Simulation summary

At the r²SCAN level, a hafnium atom occupying a molybdenum lattice site (site 1 of 2) in MoN (P6_3/mmc, #194) (1 out of 36) (remark: doubtful) shows an energy of substitution of -2.34 eV.
According to LDA, a gallium atom occupying an indium lattice site (6-fold site) in orthorhombic Ba2In2O5 (1 out of 8) (remark: doubtful: it includes the strain energy of another functional's geometry) has an energy of substitution of -0.43 eV.
According to r²SCAN+rVV10, a cesium atom occupying a barium lattice site (site 3 of 3) in Ba4Nb2O9 (P6_3/m, #176) (1 out of 8) has an energy of substitution of 4.38 eV.
According to optB88-vdW, a germanium atom occupying an aluminum lattice site (5-fold site) in Ag3Al8Y3 (C2/m, #12) (1 out of 16) (remark: doubtful: it includes the strain energy of another functional's geometry) has an energy of substitution of 0.36 eV.
At the HSE level, a silicon atom occupying an arsenic lattice site (5-fold site) in As2Ge2HfZr (P4mm, #99) (1 out of 8) shows an energy of substitution of 1.52 eV.
At the r²SCAN level, a magnesium atom occupying a copper lattice site in CuO3Sr2 (Immm, #71) (1 out of 5) shows an energy of substitution of -2.65 eV.
According to GGA-PBEsol, a lead atom occupying an indium lattice site in Al2GaInP4 (Amm2, #38) (1 out of 4) has an energy of substitution of 1.69 eV.
According to HSE, a silicon atom occupying an oxygen lattice site (4-fold site) in O2Pb (Pnma, #62) (1 out of 16) has an energy of substitution of -5.10 eV.